When Sn3SSe5 in P3m1, #156 is calculated with optB88-vdW, the directional harmonic mean hole mass ⟨1/mh*⟩⁻¹ is 0.602 m₀.